Nb4Ge3 (I4/mmm) | PET-OMat-S (machine-learned potential) | enthalpy of formation: -0.3 eV/atom
tetragonal PdAu₆Ga (I4/mmm) | OFR2 | enthalpy of formation: -0.1 eV/atom
tetragonal Ag₃BiSe₄ (I4̄2m) | PBEsol | enthalpy of formation: 0.0 eV/atom
monoclinic RhFeP₂ (P2₁/m) | PBEsol | enthalpy of formation: -0.8 eV/atom
As2Se5 (C2/m) | PET-OMAD-S (machine-learned potential) (remark: doubtful: it includes the strain energy of another functional's geometry) | enthalpy of formation: 0.0 eV/atom
monoclinic CuHgInTe₃ (Cm) | r2SCAN+SOC (remark: doubtful: it includes the strain energy of another functional's geometry) | enthalpy of formation: -0.3 eV/atom
TiW (P42/mmc) | r2SCAN+rVV10 (remark: doubtful: it includes the strain energy of another functional's geometry) | enthalpy of formation: 0.0 eV/atom
hexagonal Zr₃Ti₃Sn₂Pb (P6̄2m) | LDA (remark: doubtful: it includes the strain energy of another functional's geometry) | enthalpy of formation: -0.4 eV/atom
FeP3O7 (C2221) | PBEsol (remark: not the ground state; doubtful) | enthalpy of formation: -1.1 eV/atom
cubic NaAg₃HfTe₄ (P4̄3m) | PBEsol | enthalpy of formation: -0.4 eV/atom
trigonal Cr₄Zn₂CS (P3̄m1) | LDA (remark: not the ground state; doubtful: it includes the strain energy of another functional's geometry) | enthalpy of formation: 0.0 eV/atom
hexagonal LuCo₅ (P6/mmm) | WC (remark: doubtful: it includes the strain energy of another functional's geometry) | enthalpy of formation: -0.1 eV/atom
TlInF6 (R-3) | WC (remark: doubtful: it includes the strain energy of another functional's geometry) | enthalpy of formation: -2.1 eV/atom
monoclinic CCl₃F₃Ge (C2/m) | LDA | enthalpy of formation: -1.4 eV/atom
Ta4CrC4 (I4/m) | PBEsol | enthalpy of formation: -0.6 eV/atom
rhombohedral Ga₇AlP₄Sb₄ (R3m) | r2SCAN | enthalpy of formation: -0.3 eV/atom